1. ScCoGa2 (Pnma, orthorhombic): r2SCAN unscreened plasma energy of the conduction electrons 3.36 eV, minimum principal-axis bare plasma energy ħω_p,min 1.76 eV, lowest plasmon frequency 14.88 eV, solar-weighted absorptance of an optically thick sample 45 %, T_lum (film thickness 10 nm) 22 %, spectral width of the hyperbolic regime 0.00 eV